DFT results

crystal, system, method, remark, formation energy in charge state +1 [eV]
one F atom replacing one O atom in a-InGaZnO4, "EF = EC, μ = ½E(F2) and ½E(O2), site with original d(O–Ga) = 1.82 Å, d(O–Zn) = 2.01 Å, d(O–In) = 2.11 Å", DFT-r2SCAN, a learned potential made the glass; not checked against measurements; one site in one model, -0.73